Simulation summary

H interstitial in amorphous Sn-Zn-O (Sn:Zn = 1:1), 155-atom supercell, sample 5, EF at the CBM, referenced to ½H2 | hybrid DFT (HSE06) (remark: a learned potential made the glass; the activation energy is too high, to judge by measurements on In-Ga-Zn oxides) | formation plus migration energy for long-range diffusion, from the lowest-energy site, charge state +1: 0.10 eV
H interstitial in amorphous In-Mg-O (In:Mg = 5:1), 145-atom supercell, sample 6, EF at the CBM, referenced to ½H2 | DD-PBE0 (remark: a learned potential made the glass; the activation energy is too high, to judge by measurements on In-Ga-Zn oxides) | formation plus migration energy for long-range diffusion, from the lowest-energy site, charge state +1: 0.17 eV
H interstitial in amorphous In-Ti-O (In:Ti = 5:1), 155-atom supercell, sample 1, EF at the CBM, referenced to ½H2 | HSE06 (relaxed in HSE06) (remark: a learned potential made the glass; the activation energy is too high, to judge by measurements on In-Ga-Zn oxides; the highest saddle's energy is only estimated) | formation plus migration energy for long-range diffusion, from the lowest-energy site, charge state +1: 0.17 eV
H interstitial in amorphous In-Ga-Zn-O (In:Ga:Zn = 1:2:1), 171-atom supercell, sample 1, EF at the CBM, referenced to ½H2 | DFT (r2SCAN) (remark: a learned potential made the glass; the activation energy is too high, to judge by measurements) | formation plus migration energy for long-range diffusion, from the lowest-energy site, charge state +1: 0.31 eV
H at an interstitial site of a-InGaSnZnO (In:Ga:Sn:Zn = 2:1:1:2), 145-atom supercell, sample 4, EF at the CBM, referenced to ½H2 | hybrid DFT (HSE06) (remark: a learned potential made the glass; the activation energy is too high, to judge by measurements on In-Ga-Zn oxides) | formation plus migration energy for long-range diffusion, from the lowest-energy site, charge state +1: 0.05 eV
H interstitial in amorphous In-Si-O (In:Si = 14:1), 152-atom supercell, sample 5, EF at the CBM, referenced to ½H2 | DD-PBE0 (remark: a learned potential made the glass; the activation energy is too high, to judge by measurements on In-Ga-Zn oxides) | formation plus migration energy for long-range diffusion, from the lowest-energy site, charge state +1: 0.00 eV
H interstitial in amorphous In-Ga-O (In:Ga = 1:1), 180-atom supercell, sample 1, EF at the CBM, referenced to ½H2 | HISS (remark: a learned potential made the glass; the activation energy is too high, to judge by measurements) | formation plus migration energy for long-range diffusion, from the lowest-energy site, charge state +1: 0.66 eV
interstitial H in amorphous In-Ge oxide (In:Ge = 5:1), 155-atom sample no. 5, Fermi level at the conduction band minimum, against ½H2 | DFT (r2SCAN) (remark: a learned potential made the glass; the activation energy is too high, to judge by measurements on In-Ga-Zn oxides) | formation plus migration energy for long-range diffusion, from the lowest-energy site, charge state +1: -0.47 eV
interstitial H in amorphous In-Ga-Zn oxide (In:Ga:Zn = 10:1:1), mean over samples, Fermi level at the conduction band minimum, against ½H2 | HSE06 (relaxed in HSE06) (remark: a learned potential made the glass; the activation energy is too high, to judge by measurements) | formation plus migration energy for long-range diffusion, from the lowest-energy site, charge state +1: -0.25 eV
H interstitial in amorphous In-Ga-O (In:Ga = 2:1), 180-atom supercell, sample 2, EF at the CBM, referenced to ½H2 | HISS (remark: a learned potential made the glass; the activation energy is too high, to judge by measurements) | formation plus migration energy for long-range diffusion, from the lowest-energy site, charge state +1: 0.50 eV
H interstitial in amorphous In-Sn-Zn-O (In:Sn:Zn = 3:1:2), mean over samples, EF = E_CBM, vs. ½H2 | DD-PBE0 (remark: a learned potential made the glass; the activation energy is too high, to judge by measurements on In-Ga-Zn oxides) | formation plus migration energy for long-range diffusion, from the lowest-energy site, charge state +1: 0.16 eV
H_i in amorphous In2O3, 180-atom supercell, sample 2, EF at the CBM, referenced to ½H2 | HSE06 (relaxed in HSE06) (remark: a learned potential made the glass; the activation energy is too high, to judge by measurements) | formation plus migration energy for long-range diffusion, from the lowest-energy site, charge state +1: -0.49 eV